Task: estimate the harmonic transition-state theory on rev-vdW-DF2 result for the NH3* + O* → NH2* + OH* step on the (10-15) surface of Ru (remark: this method missed its lab check on barriers).
Answer: log10 of the forward rate constant in s⁻¹ (200 °C, per site at unit coverages) 3.1, log10 of the forward rate constant in s⁻¹ (300 °C, per site at unit coverages) 4.7, log10 of the forward rate constant in s⁻¹ (400 °C, per site at unit coverages) 5.8 and log10 of the backward rate constant in s⁻¹ (300 °C, per site at unit coverages) 3.4

Q: What does harmonic transition-state theory on optB88-vdW//rev-vdW-DF2 give for the elementary step *Al(CH3)3Cl + *MoOCl2 → *Al(CH3)2Cl + *MoO(CH3)Cl2 on the Mo(110) surface (remark: the same calculation in rev-vdW-DF2 missed its lab check on barriers; a pose with a barely broken bond is lower; close to its periodic image, so may depend on the cell's size; a lower path, on which other bonds change too, may exist; only an estimate, as no saddle converged)?
A: The log10 of the forward rate constant in s⁻¹ (200 °C, per site at unit coverages) is 6.6, the log10 of the forward rate constant in s⁻¹ (300 °C, per site at unit coverages) is 7.2 and the log10 of the forward rate constant in s⁻¹ (400 °C, per site at unit coverages) is 7.7.